First-principles data

r2SCAN+rVV10 gives the reaction HfCl4 → HfCl3* + Cl* (opening one of the surface's Si-O bonds) on amorphous SiO<sub>2</sub> slab bearing 4.1 surface Si-CH<sub>3</sub> groups per nm² (surface cell area 1.45 nm²) (remark: this method missed its lab check on barriers; an unconfirmed saddle; may include the release of crowding strain; one patch of a glass that a learned potential made; the slab may have a lower form) a reaction barrier from the adsorbed state of 1.92 eV and an E<sub>TS</sub> − E(separated reactants) of 0.98 eV.
transition-state theory on optB88-vdW//r2SCAN+rVV10 predicts that the reaction HfCp2Cl2 → Hf(C5H5)2Cl* + Cl* (HfCp2Cl2 = dichlorobis(cyclopentadienyl)hafnium) at a full inhibitor layer of acetic acid (bound by AcOH → C2H3O2* + ½ H2; 7.6 per nm²), less one molecule per cell, on clean Ru(0001) surface (in-plane cell area 1.57 nm², pressure of the gas 10 Pa) (remark: not checked against measurements; an unconfirmed saddle; with estimated vibrations) has an Arrhenius parameter E<sub>a</sub> for the rate constant from the adsorbed state at 250 °C of 1.74 eV, a common logarithm of the forward reaction rate coefficient (per second, from the adsorbed state) at 250 °C of -5.1 and a log10(r<sub>fwd</sub> / s⁻¹) per site at 250 °C, reverse reaction neglected of -13.6.
r2SCAN on HSE06 geometries predicts that Co in an interstitial position in 4H-SiC (P6<sub>3</sub>mc, no. 186) (4H polytype, charge 0, spin 1/2, about Cs symmetry, nucleus: C with 4 Si at 1.88 to 1.89 Å, 4.76 Å from the atom with the most spin, mean of 2 alike) (remark: this charge is never the stable one) has an atomic spin population (Voronoi partitioning) of 0.012 electrons.
rev-vdW-DF2 gives MoO<sub>3</sub> on the (111) surface of molybdenum (remark: this method missed its lab check on binding energies) a ΔG<sub>ads</sub> (harmonic approximation, 200 °C, 10 Pa) of -6.31 eV, a ΔG<sub>ads</sub> (harmonic approximation, 300 °C, 10 Pa) of -6.02 eV and a ΔG<sub>ads</sub> (harmonic approximation, 400 °C, 10 Pa) of -5.74 eV.
r2SCAN+rVV10 gives SiMe4 adsorbed on bare Rh(111) (molecular adsorption, coverage 1.01 nm⁻²) a shortest bond from adsorbate H to surface Rh of 1.97 Å, a largest C-H bond length change, adsorbed minus free molecule of 0.034 Å and a largest Si-C bond length change, adsorbed minus free molecule of 0.014 Å.
ωB97X-D3(BJ) predicts that gaseous OF2⁻ (doublet, much stretched, anion of: oxygen difluoride) has a Hirshfeld charge of the oxygen atom of -0.23 e, a Hirshfeld q<sub>min</sub>(F) of -0.58 e, a maximum Hirshfeld partial charge among the F atoms of -0.19 e, a Hirshfeld spin density on O of 0.60, a minimum Hirshfeld atomic spin population ρ<sub>s</sub>(F) of 0.04 and a highest fluorine atomic spin population (Hirshfeld) of 0.36.
HSE06 ΔSCF on r2SCAN geometries gives a defect pair of a Zn vacancy defect and Al replacing Ga in InGaZnO<sub>4</sub> (indium gallium zinc oxide) (P2/m, no. 10) (Ga and Zn ordered in rows, charge -2, atom: Al with 5 O at 1.76 to 2.10 Å, part of the defect) (remark: such values missed their lab check, which had only other elements) an Al 2p core-level shift with respect to Al_Ga in the 0 charge state of -0.84 eV.
ωB97M-V//ωB97X-D3(BJ) gives the gas-phase reaction H2O + Si(OH)3(Si(OH)3) → SiH(OH)3 + Si(OH)4 (second reactant: a molecular model of an oxygen vacancy, which is an Si-Si bond; surface modeled: silica) (remark: not checked against measurements) an enthalpy of activation at 298 K (singlet pathway, from separated reactants) of 114.8 kJ/mol.
RPBE//rev-vdW-DF2 gives BC adsorbed on Si-terminated PtSi(011) (axes b < a < c) (remark: the same calculation in rev-vdW-DF2 missed its lab check; the surface itself rearranges) a ΔE<sub>f</sub> (vs. BH<sub>3</sub>(g), CH<sub>4</sub>(g), H<sub>2</sub>(g)) of 2.85 eV.
RPBE gives a substitutional S atom in hcp Co a local magnetic moment on the solute atom of 0.1 μ_B and a change in total magnetic moment due to the defect of -1.7 μ_B.
r2SCAN+rVV10 predicts that the reaction Ge-O + HF → Ge-F + H-O of one molecule with one Ge-O bond in amorphous GeO<sub>2</sub> network (once the molecule has reacted with one 1.76 Å bond between the attacked Ge (bonded to 4 O) and the leaving O (bonded to 2 Ge, bond angle 110°), selected for its low transition state) (remark: a learned potential made the glass; the attacked bond doesn't fully break) has a separation between the Ge under attack and the departing O of 1.98 Å, a distance between the attacked Ge and the F of the molecule of 1.77 Å, a r(F_mol···H_transferred) of 2.19 Å and a distance between the leaving-group oxygen and the transferring hydrogen of 0.98 Å.
ωB97X-D3(BJ) predicts that gaseous SnCl3(OiPr)⁻ (doublet, anion of: trichloro(isopropoxo)tin) has a zero-point vibrational energy of 2.747 eV.